Computed values

Task: estimate the a photodiode's simulation (drift-diffusion, with HSE06's gap and AMSET on r2SCAN's bands) result for actinium aluminum oxide (AcAlO3) (Pm-3m, #221) (remark: for evenly absorbed light, since the calculation absorbs none).
Answer: bandwidth (BW) as a photodiode 5.56 GHz and saturation photocurrent per unit area 3420.4 A/cm²

Q: What does r2SCAN with the coupling to phonons give for the Mg-Pt compound Mg3Pt5 (Cmmm, #65)?
A: The r2SCAN Sommerfeld coefficient is 11.80 mJ/(mol K²).

Task: estimate the r2SCAN+rVV10 result for silver mercury indium selenide (AgHg2InSe4) (I-42m, #121).
Answer: total magnetic moment per atom 0.00 μ_B/atom

Task: estimate the DFT-r2SCAN result for ordered W0.5Mo0.5 (Cmmm, #65).
Answer: enthalpy of formation 0.00 eV/atom

Q: What does Boltzmann equation in r2SCAN give for ordered Mg0.4Cd0.6Se (Cmc2_1, #36) (temperature: 300)?
A: The average κL (r2SCAN, 300 K) is 3.7 W m⁻¹ K⁻¹, the smallest eigenvalue of the κL tensor at room temperature (r2SCAN-BTE) is 3.20 W m⁻¹ K⁻¹, the max-to-min anisotropy ratio of the phonon thermal conductivity at room temperature from r²SCAN BTE calculations is 1.40, the average relative linewidth ⟨Γ/ω⟩ at room temperature from the r2SCAN phonon Boltzmann equation is 1.57 % and the Wigner coherence term as a fraction of the total lattice thermal conductivity at room temperature (r2SCAN, Boltzmann transport) is 3.62 %.

Q: What does DFT-r2SCAN give for CuAl3Sb2Te2 (P-4m2, #115)?
A: The total magnetic moment per atom is 0.00 μ_B/atom.

Task: estimate the Kwant, on bands from HSE06 with spin-orbit coupling result for BiSbS3 (Pnma, #62) (remark: for an indirect gap, without phonons).
Answer: tunneling resistance-area product (RA) at zero bias 4.3 log₁₀ of Ω cm²

Task: estimate the Boltzmann equation in r2SCAN, with Hf's mass set to 16 result for Hf6ON (R-3, #148) (temperature: 1000, mass of: Hf, mass: 16.0).
Answer: average frequency-normalised phonon broadening at 1000 K from Boltzmann transport in r2SCAN with a modified mass for one element 1.60 %, relative coherence contribution to the lattice thermal conductivity at 1000 K (BTE, r2SCAN, one element's mass changed) 7.00 %, 4-phonon to total scattering rate ratio τ_4ph⁻¹/τ_tot⁻¹ for heat-carrying modes with one element's mass rescaled (phonon BTE, r2SCAN, 1000 K) 12.0 % and mean free path above which phonons carry half of the heat at 1000 K (Boltzmann transport equation, r²SCAN, altered mass for one element) 9.2 nm